When LaCoSn5 in P4/mmm is calculated with PET-OMat-S (machine-learned potential), the mean atomic volume is 24.5 Å³/atom.
When Mg2LaCdP3 in P6_3/mmc is calculated with HSE, the calculated direct gap Eg,dir is 1.892 eV, the hole effective mass (harmonic mean over directions) is 0.293 m0, the G_VRH is 37.25 GPa, the Young's modulus (Voigt–Reuss–Hill average) is 94.01 GPa, the c11 is 133.4 GPa and the c12 is 49.16 GPa.
When Ag2CoAl3 in P4/mmm (on the lattice of Ir2CoAl3) is calculated with r²SCAN, the lowest zone-centre optic mode frequency (negative when imaginary) is 104.6 1/cm.
We ran GGA-PBEsol on SnSi2Ge3 in P3m1 and found that its mean atomic volume is 23.6 Å³/atom.
When Al2Se2S in Cm is calculated with PBEsol+D3(BJ), the effective mass of electrons is 0.54 m0.
We ran r²SCAN on Nb2S5 in C2/c and found that its density is 3.566 g cm⁻³, its average nearest-neighbor distance ⟨dNN⟩ is 2.278 angstrom, its a-axis lattice constant is 15.25 angstrom, its b-axis length is 6.380 angstrom, its c is 6.943 angstrom and its cell angle beta (conventional cell) is 107.4 degrees.
When kesterite Cu2ZnGeS4 in I-4 (+3% biaxial strain in the (100) plane) is calculated with PET-OMAD-S+D3(BJ) (machine-learned potential) (remark: without LO-TO splitting), the highest Γ-point phonon frequency is 366 1/cm.
We ran r²SCAN+D3(BJ) on AgPCO in P2_1/m (remark: doubtful) and found that its c is 6.120 angstrom.
When NbWSe4 in P2/m is calculated with r²SCAN+rVV10, the bulk elastic modulus is 44 GPa.
When MgYZr2C in P4/mmm is calculated with GGA-PBEsol, the mean atomic volume is 20.4 Å³/atom.
We ran optB88-vdW on L10 FePt in P4/mmm (+3% uniaxial strain along [100]) (remark: doubtful) and found that its E_strained − E_unstrained is 10.26 meV per atom.
We ran vdW-DF-cx on Ag4Zn2Al in I4/mmm and found that its near-Fermi-level density of states (DOS, window half-width ≈ 0.2 eV) is 0.276 states/eV per atom.
When SrHfPt2 in P4/mmm is calculated with HSE, the calculated band gap is 0.00 eV.
We ran r²SCAN on SnGeSeTe in P21/m (remark: doubtful: it includes the strain energy of another functional's geometry) and found that its E_form is -0.18 eV atom⁻¹.
We ran AM05 on MgTiF6 in Fm-3m and found that its ε(0) is 6.3.
We ran MACE-MPA-0 (machine-learned potential) on CdIr2Sn2 in P-3m1 and found that its mean atomic volume is 19.9 Å³/atom.
We ran GGA-PBEsol on Cs4TlICl4 in I4/m and found that its mean atomic volume is 41.5 Å³/atom.
When MgLa2SiO6 in R-3 is calculated with GGA-PBEsol, the mean atomic volume is 10.9 Å³/atom.
When SrCaHf2O6 in Pmc2_1 is calculated with GGA-PBEsol (remark: doubtful: two programs disagree under PBEsol), the hole effective mass (harmonic mean over directions) is 0.871 m0.
When ZrAuCuSn in F-43m is calculated with GGA-PBEsol, the near-Fermi-level density of states (DOS, window half-width ≈ 0.2 eV) is 0.434 states/eV per atom.
When W4SeS3Te4 in Pm is calculated with rVV10 (remark: doubtful), the effective mass of electrons is 0.67 m0.
When KCN in Pmmn (+2.25% shear strain between [001] and [100]) is calculated with LDA, the calculated band gap is 4.97 eV.
When La2AgSn3 in Cm is calculated with r²SCAN, the near-Fermi-level density of states (DOS, window half-width ≈ 0.2 eV) is 0.540 states/eV per atom, the direction-averaged ωp is 2.515 eV and the product of resistivity and electron mean free path, averaged over directions is 31.89 10⁻¹⁶ Ω m².
When CaZn2WAs4 in I-42m is calculated with rev-vdW-DF2, the near-Fermi-level density of states (DOS, window half-width ≈ 0.2 eV) is 0.107 states/eV per atom.